DFT results

formula  space group  case  experiment  method  result
trigonal Ni2MoO6  P-31m  -  -  r2SCAN+U  density 5.90 g/cm³; energy above competing phases 168 meV/atom; states at Fermi level 0.49 per eV per atom
KFe2Se3  Cmcm  -  -  r2SCAN+rVV10  density 4.29 g/cm³; energy above competing phases -25 meV/atom; cohesive energy 3.90 eV/atom
trigonal silver fulminate (AgCNO)  R-3  -  density = 3.796 g/cm³ (trigonal, single crystal, X-ray density, X-ray diffraction)  r2SCAN+rVV10  density 3.92 g/cm³; energy above competing phases 896 meV/atom; cohesive energy 4.27 eV/atom
monoclinic Li2V(PO4)F2  P21/m  -  -  r2SCAN+U  density 2.63 g/cm³; energy above competing phases 43 meV/atom
Al2IrO5  C2/c  -  -  r²SCAN  density 7.31 g/cm³; energy above competing phases 70 meV/atom; cohesive energy 5.92 eV/atom; states at Fermi level 0.18 per eV per atom
orthorhombic MgSb2S4  Pnma  -  -  r2SCAN+rVV10  density 4.14 g/cm³; energy above competing phases 4 meV/atom; cohesive energy 3.53 eV/atom
CuWNO6  P-1  -  -  r2SCAN+rVV10  density 4.12 g/cm³; energy above competing phases 122 meV/atom; cohesive energy 5.02 eV/atom
rhombohedral SnSbTe  R-3m  -  -  r2SCAN+rVV10  density 5.92 g/cm³; energy above competing phases 71 meV/atom; cohesive energy 3.04 eV/atom; states at Fermi level 0.22 per eV per atom
monoclinic Au2SnO4  P2/m  -  -  r2SCAN+rVV10  density 7.86 g/cm³; energy above competing phases 151 meV/atom; cohesive energy 3.98 eV/atom; states at Fermi level 0.19 per eV per atom
ST12 Ge  -  -  density = 5880 kg/m³ (γ, tP12, metastable, decompressed from high pressure); Ge (Fd-3m): cohesive energy = 377 kJ/mol (heat of atomization)  r²SCAN  density 5.77 g/cm³; energy above competing phases 177 meV/atom; cohesive energy 3.70 eV/atom
monoclinic NbO(SeO3)F  P21/c  -  -  r2SCAN+rVV10  density 4.29 g/cm³; energy above competing phases 4 meV/atom; cohesive energy 5.20 eV/atom
orthorhombic ZrTiO3  Pbca  -  -  r2SCAN+U  density 5.18 g/cm³; energy above competing phases 69 meV/atom
cubic YVCo3  Fm-3m  -  -  r²SCAN  density 7.20 g/cm³; energy above competing phases 149 meV/atom; cohesive energy 4.59 eV/atom; states at Fermi level 0.71 per eV per atom
monoclinic CaSn(CO3)2  P21/c  -  -  r²SCAN  density 3.78 g/cm³; energy above competing phases 114 meV/atom; cohesive energy 5.63 eV/atom
tetragonal Hf2TiNbGa2  P42/mmc  -  -  r²SCAN  density 9.72 g/cm³; energy above competing phases 41 meV/atom; cohesive energy 5.37 eV/atom; states at Fermi level 0.88 per eV per atom
monoclinic Bi2Se3  C2/m  no spin  Bi2Se3 (R-3m): density = 7.51 g/cm³ (298 K)  r2SCAN+D4  density 7.18 g/cm³; states at Fermi level 0.052 per eV per atom